## SnGeO4 in Pnc2, No. 30
N12-SX results
theoretical smallest direct gap: 3.698 eV

## sinoite (Si2N2O), strained +2.25% in shear between [001] and [100]
r²SCAN0 results
theoretical smallest direct gap: 7.636 eV

## AgCu2AsTe4 in I-42m
HSE06 hybrid DFT results
remark: doubtful
theoretical smallest direct gap: 0.291 eV

## TiSiC2 in P-4m2, No. 115, -2% [001] uniaxial strain
evGW0@r²SCAN results
theoretical smallest direct gap: 1.033 eV